At the r²SCAN+rVV10 level, Ca2Sb (I4/mmm) shows a calculated E_gap of 0.08 eV.
At the r²SCAN+rVV10 level, SiPo (R3m) shows a calculated E_gap of 0.00 eV.
At the HSE06 level, orthorhombic perovskite CaVO3 shows a calculated E_gap of 1.66 eV.
According to r2SCAN, Hf4C3Sb (P63/mmc) has a calculated E_gap of 0.00 eV.
According to DD-RSH-CAM with spin-orbit coupling, Tl4V2O7 (P-3m1) has a calculated E_gap of 3.64 eV.
At the r2SCAN level, V3GeN (Cmcm) shows a calculated E_gap of 0.00 eV.
According to HSE06, Ba2Ca2Sb2O (I4/mmm) has a calculated E_gap of 0.95 eV.
At the HSE06 level, MgMnO3 (R-3) shows a calculated E_gap of 4.29 eV.
According to r2SCAN, La2Zr2O7 (Cmc21) has a calculated E_gap of 4.25 eV.
According to HSE06, Cs2SiF6 (Fm-3m) has a calculated E_gap of 9.33 eV.
According to HSE06, ordered Mg0.8Cd0.2S (R3m) has a calculated E_gap of 3.35 eV.
According to HSE06, Ca2BiMnO6 (Cmc21) has a calculated E_gap of 3.22 eV.
At the r2SCAN level, Li3TbBi2 (P-3m1) (remark: 4f levels left out) shows a calculated E_gap of 0.00 eV.
According to r²SCANh, Zn2Sn2SbAs3 (C2) has a calculated E_gap of 0.59 eV.
At the HSE06 level, Cd2Si2AsP3 (C2) shows a calculated E_gap of 1.91 eV.
At the HSE06 level, RbIn5S8 (C2/m) shows a calculated E_gap of 2.37 eV.